CaRu2SiGe (space group I4mm), on the lattice of CaCo2SiGe by r2SCAN meta-GGA -> density of states within about 0.2 eV of the Fermi level 0.625 states/eV per atom, Drude plasma energy (mean over directions) 4.568 eV, Drude plasma energy (in the basal plane) 4.905 eV, Drude plasma energy (along c) 3.803 eV, resistivity times mean free path, ρλ (mean over directions) 10.26 10⁻¹⁶ Ω m², resistivity times mean free path, ρλ (in the basal plane) 9.273 10⁻¹⁶ Ω m²
half-Heusler GeIrNb (space group No. 216) by GGA-PBEsol -> energy of formation -0.61 eV/atom
Mn₇Pd (space group No. 225), -2% (001) biaxial strain by r2SCAN meta-GGA -> calculated band gap 0.00 eV
Al₅Pt (space group No. 140) by HSE06 hybrid DFT -> volume 16.8 Å³/atom
BaLa₂Zn₂ (space group No. 65) by HSE06 hybrid DFT -> lowest optical phonon at the zone centre (negative if imaginary) 16.38 cm⁻¹
KN₃ (potassium azide) (space group No. 166), strained +2.25% in shear between [1-100] and [11-20] by GGA-PBEsol -> energy relative to the unstrained cell 0.190 meV/atom, shear stress 0.134 GPa
La₅O₉Y (space group No. 156) by r2SCAN+rVV10 (remark: doubtful) -> hole mass (harmonic mean over directions) 2.487 m_e
Ge₃Mg₄N₈Si (space group No. 1) by r2SCAN meta-GGA -> mean electronic relative permittivity 4.488, long-wavelength refractive index (mean over directions) 2.119